First-principles data

We ran rev-vdW-DF2 on the reaction HCOOH* → HCOO* + H* on Ru(0001) precovered with 2.9 tmm per nm² (1.02 nm² cell, tmm: trimethylenemethane) (remark: the barrier may be too high, as the path starts above the reactants' lowest state) and found that its d_TS(O-H), breaking bond is 1.26 angstrom, its ν_imag of the transition state (magnitude, slab frozen) is 1044 cm-1, its q_Bader(ads) at the TS is -0.36 e and its zero-point energy correction to the forward activation energy is -0.15 eV.